r2SCAN on HSE06 geometries run on rutile SnO2, silicon substitutional on tin, charge +1, spin 1/2, about C2v symmetry, nucleus: O with 1 Si at 2.13 Å and 2 Sn at 2.24 Å, with the most spin finished: ¹⁷O CQ = -8.82 MHz, Voronoi spin population of the atom = 0.719 electrons
HSE06 + one-dimensional multiphonon theory run on beta-Ga2O3 (No. 12), carbon substitutional on oxygen, O site in a shell of 3 Ga, mean radius 1.87 Å, charge states +2 and +1 with net moments of 0 μB and 1 μB respectively, the +2 state being metastable (remark: one charge is never the lowest (negative U); a lower electronic state was found; from an extrapolated curve; other routes probably dominate; depends on where the coupling is taken; such values missed their lab check badly, and real capture can be far faster) finished: direct multiphonon electron capture cross-section at 300 K, charge state +2 = 1.9e-16 cm², direct multiphonon electron capture cross-section at 150 K, charge state +2 = 7e-17 cm², direct multiphonon electron capture cross-section at 450 K, charge state +2 = 4.5e-16 cm², electron capture coefficient Cn at 300 K by direct multiphonon capture, initial charge state +2 = 4.3e-09 cm³/s, local Arrhenius activation energy of the electron-capture cross-section σn at about 300 K, trap charge +2 before capture = 0.05 eV
r²SCAN run on alpha-quartz SiO2 (P3221), Sc on Si's site (remark: this charge state isn't settled) finished: dNN(Sc–O) at q = +2 = 1.90 Å, Sc dopant offset from the lattice site at q = +2 = 1.87 Å, dNN(Sc–O) at q = 0 = 1.90 Å, Sc dopant offset from the lattice site at q = 0 = 0.39 Å, dNN(Sc–O) at q = -1 = 1.94 Å, Sc dopant offset from the lattice site at q = -1 = 0.19 Å
PBE0-D3(BJ)/SMD//B3LYP-D4 run on aqueous cleavage of the Si-N bond of Si(OH)2-NH in the ring Si(OH)2NH(SiH2NH)2 (a cluster model of silicon nitride) by water, direct mechanism in pure water, no adduct, 3 extra explicit H2O (remark: this method missed its lab check) finished: ΔG(separated reactants → reactant complex) at 25 °C = 6.9 kJ/mol, relative Gibbs energy of the TS at 25 °C (Si-O formation, Si-N cleavage and 3 H transfers, separated reactants = 0) = 93.2 kJ/mol, Gibbs energy ΔG of the post-reactive complex relative to the reactants at infinite separation (25 °C) = -26.7 kJ/mol
r2SCAN+rVV10 run on otherwise clean Si(001)-2×1 with one C atom in the nearest like top site not bonded to the site, reaction SiH2Cl* → SiH2* + Cl* (decomposition of an adsorbed fragment; the group's Cl moves to a surface Si atom that is three or more bonds from its site, and its Si atom bonds to a surface Si atom that is two bonds from its site) at the two atoms of one dimer (Si-SiH2Cl and Si-Cl), surface cell area 2.36 nm² (remark: a state with two lone dangling bonds may have a lower, spin-polarized form) finished: Cl-Si internuclear distance across the new bond in the optimized product structure = 2.08 Å, Si-Si bond length of the newly formed bond in the product = 2.42 Å
PBEsol (partly with r2SCAN force constants) + T-matrix and Boltzmann transport run on zinc-blende InP (F-43m), interstitial Li, charge +1, no free-carrier scattering, 1e20 defects/cm³ (remark: the same calculation in r2SCAN missed its lab check on dopants that give free carriers; the defect's scattering is probably a little low) finished: relative decrease in lattice thermal conductivity κL at 300 K = 32 %, additional thermal resistivity at 300 K = 9.3 m K/kW
LC-ωPBE-D3(BJ)/SMD//B3LYP-D4 run on the aqueous oxidation of the Si-Si bond of Si(OSiH3)3-SiH3 (a cluster model of silicon under its native oxide) by H2O2, 3 further explicit waters, etchant at 1 mol/L, one-step oxidation (remark: this method missed its lab check) finished: ΔG(separated reactants → reactant complex) at 25 °C = 40.3 kJ/mol, Gibbs energy of the transition state relative to the separated reactants (2 Si-O bonds form, Si-Si breaks, O-O breaks and 4 H transfers, 25 °C) = 134.7 kJ/mol, Gibbs energy ΔG of the post-reactive complex relative to the reactants at infinite separation (25 °C) = -500.4 kJ/mol
r²SCAN run on a-InGaZnO4 cooled at a rate of 270 × 10¹² K/s, O atom (bonded to 1 In, 1 Ga and 1 Zn; 3.64 Å from the defect) at interstitial H (charge +1; as a hydroxyl; nearest metals Ga at 2.4 Å, In at 2.6 Å, In at 2.8 Å, Zn at 2.9 Å and Ga at 3.1 Å) (remark: not checked against measurements; a learned potential made the glass; without the cell's charged background, about 0.2 eV higher per unit of positive charge; with the core hole its sign may differ) finished: initial-state O 1s core-level shift (CLS) from the mean O binding energy in the defect-free film = -0.03 eV, initial-state oxygen 1s core-electron binding energy minus that of the same atom without the defect = 0.13 eV